First-principles data

Formula  Symmetry  Case  Functional  Result
ZrNi$_{2}$ZnO$_{5}$  C2  -  r²SCAN+U  volume 11.0 Å³/atom
Sn$_{2}$Ca  R$\bar{3}$m  -  r2SCAN meta-GGA  calculated band gap 0.00 eV
SnCrSrAs$_{2}$  R$\bar{3}$m  -  r2SCAN meta-GGA  formation energy -0.65 eV/atom
Ti2NbSn  P42/mmc  (212) surface  r2SCAN meta-GGA  surface energy 1.88 J/m2
RuZrP$_{2}$  P6$_{3}$/mmc  -  r²SCAN+rVV10  volume 16.1 Å³/atom
Cu$_{5}$Zr$_{3}$  I4/mmm  -  r2SCAN meta-GGA  largest atomic moment 0.28 μB; magnetisation 0.11 T; size of the spin polarisation at Fermi level 26 %; lead of parallel spins over the best other order 5 meV per magnetic atom
Sn$_{2}$Ir$_{11}$RhSc$_{2}$B$_{2}$(102) slab  P4/mmm  -  r2SCAN meta-GGA  surface energy 2.26 J/m2
Th$_{3}$SeS$_{2}$  P$\bar{6}$m2  -  r2SCAN meta-GGA  bulk modulus 95 GPa
Sr3YTiO6  R-3c  -  HSE06 hybrid DFT  calculated band gap 2.21 eV
BaMnGe  P4/nmm  -  r2SCAN meta-GGA  density 5.44 g/cm³; energy above competing phases -52 meV/atom; cohesive energy 3.59 eV/atom; states at Fermi level 0.10 per eV per atom
CdCu$_{2}$GeSe$_{2}$S$_{2}$  C2  -  r2SCAN meta-GGA  density 5.19 g/cm³; energy above competing phases 12 meV/atom; cohesive energy 3.43 eV/atom
Au$_{6}$AgBa$_{2}$  C2/m  -  r2SCAN meta-GGA  volume 24.9 Å³/atom